DFT results

Formula	Space group	Functional	Fully spin-polarised energy range at the top of the valence band [eV]	Opposite-spin CBM relative to the overall CBM [eV]
monoclinic NaCaMgCrSi4O12	C2, no. 5	r2SCAN+U	0.82	1.12
orthorhombic CsCeSiS4	Pnma, no. 62	r2SCAN+rVV10	1.51	0.81